Computed values

r²SCAN+rVV10 shifted to the HSE06 gap gives K(NH3)OH (C2/m) an index of refraction at 589 nm almost perpendicular to the ab-plane of 1.52, a b-axis refractive index at 589 nm of 1.52 and a refractive index at 589 nm in a direction 9° from the a axis of 1.53.

r²SCAN+rVV10 shifted to the HSE06 gap gives NaTlCuBr3 (P21/m) a refractive index at 589 nm in a direction 37° from the a axis of 1.99, a b-axis refractive index at 589 nm of 2.02 and a refractive index (589 nm, 23° from c) of 2.04.

r²SCAN+rVV10 shifted to the HSE06 gap gives BiNbF10 (P-1) a refractive index for 589 nm light polarised at an angle of 23° to the b-axis of 1.58, a refractive index at 589 nm in a direction 4° from the a axis of 1.61 and a refractive index (589 nm, 25° from c) of 1.65.

r²SCAN+rVV10 shifted to the HSE06 gap predicts that CoPaTe2 (R3m) has an ordinary refractive index at 589 nm of 4.12 and a n (E ∥ c, λ = 589 nm) of 3.25.

r²SCAN+U shifted to the HSE06 gap predicts that BaMo(BO3)2 (P-1) has a refractive index (589 nm, 50° from c) of 1.84, a refractive index for 589 nm light polarised at an angle of 28° to the b-axis of 1.98 and a refractive index at 589 nm in a direction 15° from the a axis of 2.08.

r²SCAN shifted to the HSE06 gap+SOC predicts that Ba5BiSbO2 (P4/mmm) has an ordinary refractive index at 589 nm of 3.00 and a n (E ∥ c, λ = 589 nm) of 3.06.

r²SCAN+rVV10 shifted to the HSE06 gap gives Ba4SiSb4 (P42/nmc) an ordinary refractive index at 589 nm of 3.42 and a n (E ∥ c, λ = 589 nm) of 3.60.

r²SCAN+rVV10 shifted to the HSE06 gap gives InSbSe (Cm) a refractive index (589 nm, 42° from c) of 3.89, a refractive index at 589 nm in a direction 17° from the a axis of 4.48 and a b-axis refractive index at 589 nm of 4.41.

r²SCAN shifted to the HSE06 gap gives TlH2PO3Se (Cm) a refractive index (589 nm, 41° from c) of 1.99, a b-axis refractive index at 589 nm of 2.13 and a refractive index at 589 nm in a direction 24° from the a axis of 2.17.

r²SCAN shifted to the HSE06 gap gives Sm2ReO5 (P4/n) an ordinary refractive index at 589 nm of 2.36 and a n (E ∥ c, λ = 589 nm) of 2.63.

r²SCAN shifted to the HSE06 gap predicts that CdPd2(PO4)2 (Fddd) has a RI at 589 nm (along a) of 2.07, a b-axis refractive index at 589 nm of 1.95 and a n (E ∥ c, λ = 589 nm) of 2.03.

r²SCAN+U shifted to the HSE06 gap predicts that SrBi4Fe4TiO15 (Cm) has a refractive index (589 nm, 34° from c) of 2.28, a b-axis refractive index at 589 nm of 2.36 and a refractive index at 589 nm in a direction 37° from the a axis of 2.42.

r²SCAN+rVV10 shifted to the HSE06 gap predicts that C13H16ClN3O2S (P-1) has a refractive index for 589 nm light polarised at an angle of 41° to the b-axis of 1.72, a refractive index at 589 nm in a direction 46° from the a axis of 1.79 and a refractive index (589 nm, 16° from c) of 1.96.

r²SCAN+U shifted to the HSE06 gap gives CuFeV4O12 (C2) a b-axis refractive index at 589 nm of 2.09, a refractive index (589 nm, 28° from c) of 2.34 and a refractive index at 589 nm in a direction 48° from the a axis of 3.12.

r²SCAN shifted to the HSE06 gap predicts that K2Mg2Ge2O7 (P-31m) has an ordinary refractive index at 589 nm of 1.75 and a n (E ∥ c, λ = 589 nm) of 1.72.

r²SCAN shifted to the HSE06 gap predicts that NaMg4As3 (R-3m) has an ordinary refractive index at 589 nm of 3.03 and a n (E ∥ c, λ = 589 nm) of 3.22.